Calculated properties

With transition-state theory on optB88-vdW//r2SCAN+rVV10, we obtain for the reaction [C2H5O]* + HfCl4 → Cl* + [C2H5O]HfCl3 at a full inhibitor layer of ethanol (bound by EtOH → C2H5O* + ½ H2; 6.7 per nm²), less one molecule per cell, on pristine TiN(100) (supercell area 1.78 nm², p_gas = 10 Pa) (remark: not checked against measurements; from a constrained structure, not a true saddle; the constraint may raise the top; the products lie above the transition state; with estimated vibrations) a lg(k/s⁻¹) for the reaction starting from the adsorbed state, 250 °C of 7.0.
With r2SCAN+rVV10, we obtain for the reaction Hf(MeCp)2Me(OMe) → Hf(MeCp)2(OMe)* + Me* (Hf(MeCp)2Me(OMe) = methoxo(methyl)bis(methylcyclopentadienyl)hafnium) on clean amorphous HfO₂ (1.19 nm² periodic slab model) (remark: one patch of a glass that a learned potential made) a product-state length of the newly formed Hf–O bond of 2.00 Å and a product-state length of the newly formed C–Hf bond of 2.24 Å.
With ωB97M-V//r2SCAN+rVV10, we obtain for the reaction O-H* + SiH(NMe2)3 → O-SiH(NMe2)2* + HNMe2 (SiH(NMe2)3 = tris(dimethylamino)silane) at a full inhibitor layer of (dimethylamino)trimethylsilane (bound by SiMe3(NMe2) + H* → SiC3H9* + C2H7N; 0.7 per nm²) on methylated amorphous SiO₂ as a model for SiOCH, with 2.8 Si–CH₃ nm⁻² and 1.4 OH nm⁻² (1.45 nm² periodic slab model) (remark: not checked against measurements; one patch of a glass that a learned potential made; the slab may have a lower form) a transition-state energy referenced to the reactants at infinite separation of 1.15 eV, an energy barrier with respect to the adsorbed state of 1.99 eV, a change in transition-state energy on inhibition, inhibited minus uninhibited, most favourable site on each surface of 1.55 eV, a reaction energy from the separated reactants to the adsorbed products of -0.71 eV and a ΔEr for non-interacting reactants going to non-interacting products of -0.45 eV.
Calculations on the reaction [C6H5N]H* + SiH2(NEt2)2 → [C6H5N]SiH2(NEt2)* + HNEt2 (SiH2(NEt2)2 = bis(diethylamino)silane) at a full inhibitor layer of aniline (bound by aniline → C6H6N* + ½ H2; 2.7 per nm²) on bare W(110) slab (1.48 nm² periodic slab model) with r2SCAN+rVV10 (remark: not checked against measurements; an unconfirmed saddle) yield a transition-state energy referenced to the reactants at infinite separation of 0.78 eV and an energy barrier with respect to the adsorbed state of 1.65 eV.